Computed values

Formula  Symmetry  Case  Functional  Remark  Result
TiTa(PO4)3  R3c  -  r2SCANh  -  calculated least direct gap 4.44 eV; calculated band gap with spin-orbit coupling 4.42 eV; density 3.63 g/cm³; energy above competing phases -16 meV/atom
B2AsP  I-42d  -  DFT-r2SCAN  -  formation energy -0.29 eV/atom
In2TeSe2  R-3m  -  HSE06+D3  -  formation energy -0.51 eV/atom
La2ZnO4  I4/mmm  -  DFT-r2SCAN  -  net magnetic moment 0.00 μB/atom
Ir3PtP2  I41md  (110) surface  DFT-PBEsol  -  work function 5.24 eV
LiSr3AlSb2Se2  P2_1/c  -  DFT-r2SCAN  -  electronic permittivity by r2SCAN 6.79
Ti2CBi2  R-3m  (0001) surface plane  vdW-DF-cx  -  work function 4.19 eV
ordered Hf0.25Zr0.75O2  P-1  He(i)  DFT-r2SCAN  in a cell of 24 atoms  binding energy of one added He atom -1.24 eV; volume that one added He atom takes up 2.5 Å³
RbNi12CuZn9Sb2  P4/mmm  -  DFT-r2SCAN  -  net magnetic moment 0.00 μB/atom
Mg3CdO4  Pm-3m  -  DFT-r2SCAN  -  formation energy -2.42 eV/atom
Na5Ta12N20  C2/m  -  DFT-r2SCAN  -  formation energy -1.11 eV/atom
Ag2FeSnSe4  Pmn2_1  -  r2SCAN+rVV10  -  flatness of the equilibrium shape 1.49; share of the equilibrium shape on its main form of face 26 %; mean surface energy of the equilibrium shape 0.41 J/m²
Ag13Sb12O37  R3  -  DFT-r2SCAN  the magnetic order is undecided  largest atomic moment 0.41 μB; magnetisation 0.01 T; size of the spin polarisation at Fermi level 100 %; lead of parallel spins over the best other order 3 meV per magnetic atom
Li4Zn3S5  R3m  -  DFT-r2SCAN  -  shear modulus 24 GPa; Young's modulus 63 GPa
IrIn3  Cmcm  -  DFT-r2SCAN  -  shear modulus 33 GPa; Young's modulus 89 GPa
Gd3SbO7  Cmcm  -  DFT-r2SCAN  -  bulk modulus 165 GPa
AlTaO4  I4_1md  -  DFT (LDA)  -  net magnetic moment 0.00 μB/atom
Ag7Ga6Te13  C222_1  -  DFT-r2SCAN  -  net magnetic moment 0.00 μB/atom
LaMgZnTaO6  P4_2/n  (100) surface plane  DFT-r2SCAN  -  surface energy 1.40 J/m2
Ni6Pt5  P1  -  DFT-r2SCAN  -  shear modulus 87 GPa; Young's modulus 230 GPa
LiGdZn6Ni8(CN)32  P222  -  DFT-r2SCAN  -  formation energy 0.12 eV/atom
BaSr2PdBO2N  P4/nmm  -  r2SCAN+rVV10  -  volume 16.9 Å³/atom
KLa7Pt2Rh2Te6  P-3m1  -  r2SCAN+rVV10  -  surface energy of the lowest termination of the easiest face 0.53 J/m²; work function of the lowest termination of the easiest face 1.46 eV
Mg2CdS3  Fdd2  -  DFT-r2SCAN  -  bulk modulus 60 GPa